Computed values

SevenNet-l3i5 (machine-learned potential) predicts that antiperovskite Fe3AlC has a mean atomic volume of 10.6 Å³/atom.